Simulation summary

## CrAl4, (101) surface slab, thickness ≈ 12 Å, indexed as {215} in the underlying tetragonal cell, Au substituted for the outermost Al
DFT (PBEsol) results
DOS within ~0.2 eV of EF: 0.591 states/eV per atom
largest single-site spin moment (m_max): 2.881 μB

## Ti4AgZn, (110) film, about 8 Å thick, with Au for the outermost Ag
HSE06 hybrid DFT results
remark: doubtful: the cells may be in different spin or electronic states, so their differences needn't come from the stated change
electron work function: 3.85 eV

## Sr3Ca4 (space group I4/mmm)
r2SCAN meta-GGA results
average volume per atom: 48.6 Å^3/atom

## InNbO4 (indium niobate) (space group Pnc2), germanium at the indium position, 1 of 4 replaced
r2SCAN meta-GGA results
cell length a: 5.143 Å
b lattice parameter: 4.767 Å
cell parameter along the c axis: 5.735 Å
average nearest-neighbor distance at the 6-coordinate dopant site: 1.965 Å
volumetric strain based on volume per atom: -3.643 %